Computed values

Y3Cu4Si4(114) surface (Immm, #71) was studied in r2SCAN meta-GGA, where its surface energy per unit area equals 1.5 J/m^2. Within r²SCAN+rVV10, Lu5Ga3 (P6_3/mcm, #193) is found to have a net magnetization of 0.0 Bohr magnetons per atom. Within r²SCAN+rVV10, a neutral Zn monovacancy in Ca4Ag3Zn (Pmm2, #25) is found to have a total magnetic moment change ΔM upon vacancy formation of 0.00 μ_B. Ti2ZnIn (P4/mmm, #123) was studied in r2SCAN meta-GGA, where its elongation of the equilibrium crystal shape equals 1.17, its flatness of the crystal's equilibrium form equals 1, its Wulff-averaged surface energy equals 1.557 J/m^2, its E_f of a 5 nm nanoparticle equals -0.064 eV per atom and its sphericity of the equilibrium crystal shape equals 0.92. Within r2SCAN meta-GGA, PbMgF6(01-12) surface (R-3, #148) is found to have an energy of adsorption of CO using the density functional chosen for this attempt of -0.514 eV. TiMo3As4(011) surface (Pm, #6) was studied in r2SCAN meta-GGA (remark: on the second side of (011), with the saddle 0.39 eV below the gas), where its Ea(H2O(g) dissociative adsorption, r2SCAN) equals 0.00 eV. HfSiP (P4/nmm, #129) was studied in r²SCAN+rVV10, where its ΔEf equals -0.8 eV per atom. Ba3Ca2Si2N6 (C2/c) was studied in a search for surface states (r²SCAN), where its calculated surface bandgap Eg equals 1.00 eV. calcium-ferrite-type CaGa2O4 (Pnma, #62) was studied in r²SCAN+rVV10, where its ρ equals 5.68 g cm⁻³, its energy above the convex hull of competing phases equals -22 meV/atom and its cohesion energy equals 5.34 eV per atom. Within r2SCAN meta-GGA, Gd4Ni3C5(101) surface (C2/m, #12) is found to have a surface energy per unit area of 1.4 J/m^2. Within r2SCAN meta-GGA, ordered W0.125Mo0.875 (P4/mmm, #123) is found to have a ΔEf of 0.0 eV per atom. Within a search for surface states (r²SCAN+rVV10), ordered Sn0.125Ge0.875Te (R3m, #160) (remark: may differ on a face or cut of like energy; a narrow gap among heavy atoms, without spin-orbit coupling) is found to have a calculated extent of unoccupied surface states into the band gap of 0.00 eV, a calculated extent of occupied surface states into the band gap of 0.00 eV and a calculated total extent of surface states into the band gap of 0.00 eV.